Calculated properties

Calculations on monoclinic Co2CuGe3 (P21, monoclinic) with DFT-r2SCAN yield a density of 8.52 g/cm³, an energy above competing phases of 192 meV/atom, a cohesive energy of 4.04 eV/atom and a states at Fermi level of 0.17 per eV per atom.
Calculations on trigonal Y4O5 (P-3m1, trigonal) with DFT-r2SCAN yield a density of 5.30 g/cm³, an energy above competing phases of 55 meV/atom, a cohesive energy of 6.94 eV/atom and a states at Fermi level of 0.05 per eV per atom.
Calculations on Fe2CuAuP2 (Pm) with r²SCAN+rVV10 yield a density of 9.41 g/cm³, an energy above competing phases of 167 meV/atom, a cohesive energy of 4.32 eV/atom and a states at Fermi level of 0.35 per eV per atom.
Calculations on trigonal Cr5Sn2S6 (P-3m1, trigonal) with DFT-r2SCAN yield a density of 5.00 g/cm³, an energy above competing phases of 210 meV/atom, a cohesive energy of 3.81 eV/atom and a states at Fermi level of 0.37 per eV per atom.
Calculations on hexagonal MoTcO5 (P-62m, hexagonal) with r²SCAN+U yield a density of 4.33 g/cm³ and an energy above competing phases of 223 meV/atom.
Calculations on ScTi3O6 (C2) with r²SCAN+U yield a density of 4.11 g/cm³ and an energy above competing phases of 16 meV/atom.
Calculations on rhombohedral PbMnZrO5 (R-3, rhombohedral) with r²SCAN+U+rVV10 yield a density of 7.37 g/cm³ and an energy above competing phases of 60 meV/atom.
With DFT-r2SCAN, we obtain for IrTeO6 (R-3) a density of 7.65 g/cm³, an energy above competing phases of 133 meV/atom and a cohesive energy of 4.00 eV/atom.
Calculations on trigonal Zn3InBi3 (P3m1, trigonal) with r²SCAN+rVV10 yield a density of 7.45 g/cm³, an energy above competing phases of 165 meV/atom, a cohesive energy of 2.04 eV/atom and a states at Fermi level of 0.22 per eV per atom.
With vdW-DF3-opt2, we obtain for cubic BaMoO3 a density of 7.12 g/cm³, an energy above competing phases of -43 meV/atom and a states at Fermi level of 0.38 per eV per atom. Experiment gives BaMoO3 (Pm-3m) a density of 7.08 g/cm³ (cubic perovskite, theoretical density).
With DFT-r2SCAN, we obtain for orthorhombic TiIr2O6 (Cmmm, orthorhombic) a density of 9.21 g/cm³, an energy above competing phases of 33 meV/atom, a cohesive energy of 5.71 eV/atom and a states at Fermi level of 0.39 per eV per atom.
Calculations on monoclinic Li5Mn2O8 (Pm, monoclinic) with r²SCAN+U yield a density of 2.70 g/cm³ and a states at Fermi level of 0.45 per eV per atom.
With DFT-r2SCAN, we obtain for ScCr2Co (P4/nmm) a density of 5.93 g/cm³, an energy above competing phases of 106 meV/atom, a cohesive energy of 3.97 eV/atom and a states at Fermi level of 0.42 per eV per atom.
Calculations on PbFe4TeO9 (Pmc21) with DFT-r2SCAN yield a density of 5.75 g/cm³, an energy above competing phases of 36 meV/atom and a cohesive energy of 4.78 eV/atom.
With DFT-r2SCAN, we obtain for cubic Co3NiSi8 (Pm-3m, cubic) a density of 5.06 g/cm³, an energy above competing phases of -10 meV/atom, a cohesive energy of 5.10 eV/atom and a states at Fermi level of 0.26 per eV per atom.
With DFT-r2SCAN, we obtain for triclinic ZrNb2O5 (P-1, triclinic) a density of 5.43 g/cm³, an energy above competing phases of 39 meV/atom and a cohesive energy of 7.08 eV/atom.
With r²SCAN+rVV10, we obtain for monoclinic RePdP2 (P21/m, monoclinic) a density of 9.67 g/cm³, an energy above competing phases of 91 meV/atom, a cohesive energy of 5.26 eV/atom and a states at Fermi level of 0.27 per eV per atom.
Calculations on tetragonal ZnSnP2 (P-4m2, tetragonal) with DFT-r2SCAN yield a density of 4.52 g/cm³ and a cohesive energy of 3.15 eV/atom. When ZnSnP2 (chalcopyrite, I-42d) is measured, the density is 4.52 g/cm³ (298 K, X-ray).
Calculations on monoclinic FeNbO2F4 (C2, monoclinic) with r²SCAN+U+rVV10 yield a density of 4.05 g/cm³ and an energy above competing phases of 4 meV/atom.
With DFT-r2SCAN, we obtain for Gd2TaO5 (Pnma) a density of 8.45 g/cm³, an energy above competing phases of 122 meV/atom and a cohesive energy of 7.18 eV/atom.
Calculations on monoclinic Ge3Sb4 (P21/m, monoclinic) with r²SCAN+rVV10 yield a density of 5.98 g/cm³, an energy above competing phases of 33 meV/atom, a cohesive energy of 3.30 eV/atom and a states at Fermi level of 0.07 per eV per atom.
With DFT-r2SCAN, we obtain for tetragonal Rh2NbAl (P4/mmm, tetragonal) a density of 9.37 g/cm³, an energy above competing phases of -6 meV/atom, a cohesive energy of 6.06 eV/atom and a states at Fermi level of 0.51 per eV per atom.
With DFT-r2SCAN, we obtain for tetragonal Tc4Os3Al (P4/mmm, tetragonal) a density of 14.52 g/cm³, an energy above competing phases of 164 meV/atom and a states at Fermi level of 0.85 per eV per atom.
Calculations on monoclinic TiGeRuO6 (P21/c, monoclinic) with DFT-r2SCAN yield a density of 5.84 g/cm³, an energy above competing phases of 15 meV/atom and a cohesive energy of 5.64 eV/atom.